| Compound | Symmetry | Case | Theory | D(E) averaged from about 0.4 eV below to about 0.4 eV above E_F [states/eV per atom] |
|---|---|---|---|---|
| Sr4Ag | R-3m | Au substituting for Ag, 1 in 7 | HSE03 | 0.947 |